DFT results

Within HSE, Se on Si's site next to a vacancy of Si in diamond cubic Si (space group Fd-3m) (charge 0, spin 1, about C3v symmetry, nucleus: Si with 3 Si at 2.35 to 2.37 Å, with the most spin, mean of 3 alike) (remark: the ground state is unsure) is found to have an atomic spin population (Voronoi partitioning) of 0.381 electrons, a l = 0 projected spin population in the atom's PAW sphere of 0.053 electrons, an atomic p spin population ρp (PAW sphere) of 0.116 electrons and a Nd↑ − Nd↓ in the atom's PAW sphere of 0.001 electrons.
Within HSE, substitutional oxygen on the nitrogen site paired with substitutional phosphorus on the silicon site in β-Si3N4 (charge +1, spin 1/2, on the N site with 3 Si at a mean 1.73 Å, about Cs symmetry, nucleus: Si with 4 N at 1.71 to 1.79 Å, 2.76 Å from the atom with the most spin, mean of 2 alike) (remark: this charge is never the stable one) is found to have an atomic spin population (Voronoi partitioning) of 0.002 electrons, a l = 0 projected spin population in the atom's PAW sphere of 0.001 electrons, an atomic p spin population ρp (PAW sphere) of 0.001 electrons and a Nd↑ − Nd↓ in the atom's PAW sphere of 0.001 electrons.
Within HSE, substitutional boron on the carbon site paired with substitutional boron on the carbon site in 4H-SiC (space group P6_3mc, #186) (4H polytype, charge +1, spin 1/2, on the quasi-cubic site of C and the quasi-cubic site of C, about C1 symmetry, nucleus: Si with 2 C at 1.83 to 1.84 Å and 2 B at 1.97 to 1.98 Å, 1.98 Å from the atom with the most spin) (remark: probably depends on the cell's size) is found to have an atomic spin population (Voronoi partitioning) of -0.004 electrons, a l = 0 projected spin population in the atom's PAW sphere of -0.002 electrons, an atomic p spin population ρp (PAW sphere) of -0.008 electrons and a Nd↑ − Nd↓ in the atom's PAW sphere of 0.006 electrons.
Substitutional platinum on the silicon site in quartz (SiO2) (space group P3_221, #154) (charge +1, spin 1/2, about C2 symmetry, nucleus: Si with 4 O at 1.60 to 1.62 Å, 5.63 Å from the atom with the most spin, mean of 2 alike) was studied in HSE (remark: the ground state is unsure), where its atomic spin population (Voronoi partitioning) equals 0.000 electrons.